Simulation summary

According to r2SCAN+U, CuNi2(PO4)2 [P21/c] has a bulk over shear modulus of 1.86, a longitudinal sound speed of 6.46 km/s, a transverse sound speed of 3.61 km/s, a mean sound speed of 4.02 km/s, a Debye temperature of 541 K and a minimum lattice thermal conductivity of 1.6 W/(m K).
At the r2SCAN meta-GGA level, Ba3Zn10In [Immm] shows a mean Bader basin volume (Ba) of 25.9 Å³, a mean Bader basin volume (Zn) of 20.9 Å³ and a mean Bader basin volume (In) of 27.2 Å³.
At the r2SCAN meta-GGA level, Sc4Ir7Ge6 [Im-3m] shows a shear modulus of 112 GPa, a Young's modulus of 282 GPa, a Poisson ratio of 0.26, a density of 12 g/cm³, a hydrostatic bulk modulus of 193 GPa and a universal anisotropy index of 0.00.
At the r2SCAN with spin–orbit coupling level, CrFe8 [I4/mmm] shows a magnetic anisotropy constant of 0.49 MJ/m³, a magnetic anisotropy energy of 0.036 meV per magnetic atom, a magnetic anisotropy field of 0.63 T, a magnetic hardness parameter of 0.40, a bound on the energy product of 658 kJ/m³ and a spin magnetisation of 1.95 T.